Compound, Symmetry, Method, Result
C12H10Cl2HgN2O4, "P-1, No. 2", DD-r2SCANH, calculated minimum direct band gap 5.029 eV
HfAg2SSe2, "C2/m, No. 12", HSE, calculated minimum direct band gap 1.664 eV; median ħω of optical transitions 5.104 eV